ZB indium phosphide, Bi at the In position; DD-RSH-CAM; nearest-neighbour Bi–P distance, charge state +2 2.61 Å; Δr(Bi) from the lattice site, q = +2 0.03 Å; nearest-neighbour Bi–P distance, charge state +1 2.65 Å; Δr(Bi) from the lattice site, q = +1 0.03 Å; nearest-neighbour Bi–P distance, charge state 0 2.67 Å; Δr(Bi) from the lattice site, q = 0 0.20 Å